Cd2 Cu1 Ga1 S4 (space group I4̄2m, no. 121), -3.6% biaxial (100) strain at constant perpendicular cell length | PBE (remark: doubtful) | smallest first-neighbour distance of sulfur: 2.286 Å
Ge1 Nb1 O6 Zr1 (space group P3m1, no. 156) | MACE-MPA-0 (machine-learned potential) | lowest zone-centre optic mode frequency (negative when imaginary): -25.06 cm-1
PtCoPd (space group I4mm) | EAM (force field) | lowest zone-centre optic mode frequency (negative when imaginary): 108.5 cm-1
Ge1 Mg1 O2 (space group P4/nmm, no. 129) | rev-vdW-DF2 | ΔEf: -1.86 eV atom⁻¹
tetragonal silver iodide (space group P4/nmm, no. 129) | r2SCAN0 | theoretical VBM–CBM gap: 3.20 eV [observed: AgI (cubic): band gap 2.8 eV]
ZnCdGa4O8 (space group F-43m), -4.5% biaxial strain in the (001) plane | GFN1-xTB (tight binding) | strain energy per atom: 15.40 meV per atom | direction-averaged in-plane stress σip (positive for tension): -4.976 GPa
ordered In₀.₅Ga₀.₅Se (space group P4/ncc, no. 130) | r2SCAN+rVV10 (remark: doubtful: it includes the strain energy of another functional's geometry) | ΔEf: -0.62 eV atom⁻¹
W5Mo2C7 (space group Cm), +1.2% uniaxial strain along [001] | PET-OMAD-S (machine-learned potential) | strain energy per atom: 2.616 meV per atom | stress along the uniaxial loading direction (positive for tension): 6.868 GPa
ordered WS₁.₅Se₀.₅ (space group P3m1, no. 156), biaxially strained by +2.4% in the (0001) plane | GFN1-xTB (tight binding) | volume: 18.1 Å^3/atom
Pt3NiGe2Si2 (space group Pm), -4.5% biaxial strain in the (001) plane | LDA | electronic DOS in a window of about ±0.2 eV centered on the Fermi energy: 0.332 states/eV per atom
Ge1 S1 Se1, sheet | SevenNet-0 (machine-learned potential) | lowest zone-centre optic mode frequency (negative when imaginary): 98.35 cm-1
ordered NbAs₀.₂₅P₀.₇₅ (space group C2, no. 5), +2% uniaxial deformation along [010] | PET-OMAD-S (machine-learned potential) | volume: 16.1 Å^3/atom
K3 Mn1 O7 Sn2 (space group C2/c, no. 15) | r2SCAN | magnetic moment: 0.00 μ_B/atom
Pt2 S8 Sn1 Ta1 (space group P2/m, no. 10) | r2SCAN+rVV10 (remark: doubtful: it includes the strain energy of another functional's geometry) | ΔEf: -0.63 eV atom⁻¹
cubic calcium hafnate, external pressure of 2 GPa | rVV10 | electron effective mass m*: 0.48 m_e
ordered InSe₀.₅S₀.₅, sheet, uniaxial Δa/a0 = +1.2%, with a the shortest lattice vector | HSE06@PBE | theoretical minimum vertical band gap: 2.265 eV
Si6C5Ge (space group Cm), +1.6% uniaxial strain along [001] | PBE | electronic DOS in a window of about ±0.4 eV centered on the Fermi energy: 0.088 states/eV per atom
B2 Cr1 Tb1 (space group Imma, no. 74) | PBE | volume: 13.4 Å^3/atom
Cd1 K1 Sb1 (space group P4/nmm, no. 129), -0.75% uniaxial deformation along [110] | r2SCAN+SOC | volume: 32.1 Å^3/atom
V3Sb2Se3 (space group P-62m) | PBE | theoretical VBM–CBM gap: 0.00 eV
As1 Eu1 Ga1 Ru2 (space group I4mm, no. 107), biaxially strained by +0.75% in the (001) plane | MACE-MPA-0 (machine-learned potential) | strain energy per atom: 1.017 meV per atom | direction-averaged in-plane stress σip (positive for tension): 1.143 GPa
Co2 Ni2 Pb3 Sb9 (space group Cm, no. 8) | PBE | cell parameter a: 12.83 Å | b-axis lattice constant: 9.471 Å | c-axis length: 9.149 Å | angle β between the conventional lattice vectors a and c: 134.4 °
K2Te (space group Fm-3m), -1% biaxial strain in the (110) plane | PBE | theoretical VBM–CBM gap: 2.15 eV
Mo2S2SeTe (space group P3m1) | LDA (remark: without LO-TO splitting) | highest phonon wavenumber at q = 0 (without LO–TO splitting): 439 cm-1